{"formula": "the reaction Al(CH3)3* + TaCl5* → Al(CH3)3Cl* + TaCl4* on Al-terminated Al3Ta(110)", "xc": "harmonic transition-state theory on RPBE//rev-vdW-DF2", "remark": "the program warned about an electronic state; further bonds break past the saddle", "log10 of the reverse rate constant in s⁻¹ at 300 °C, per site at unit coverages": -4.0}
{"formula": "polar orthorhombic (Pca21) Hf0.5Zr0.5O2 with Co on 3.12% of the cation sites and compensating vacancies on 1.56% of the O sites", "case": "stress-free, one quasi-random Zr16Hf15CoO63 cell, uniform polarization reversal with oxygen crossing the cation planes, through Pbcm", "xc": "LDA", "remark": "not checked against measurements", "barrier height for polarization switching [meV per formula unit]": 139.6, "energy of the polarization-reversed state with respect to the starting state, for a fixed dopant arrangement [meV per formula unit]": 0.2, "spontaneous polarization P_s (half the switched charge along c) [μC cm⁻²]": 66.1}